With r²SCAN+rVV10, we obtain for the etch step *HfBr3 + HBr(g) → *HfBr3-Br + H (on 1 O), where Br is shared with Hf and Hf (HBr splitting its H-Br bond; once the site has reacted with 3 HBr) on bare a-HfO2 slab (surface area of 1.19 nm² per cell) (remark: a surface atom is also pulled from its site; one patch of a glass that a learned potential made; other bonds change too; the product isn't quite the equation's) a ZPE correction to the reaction energy (separated reactants → product) of 0.13 eV.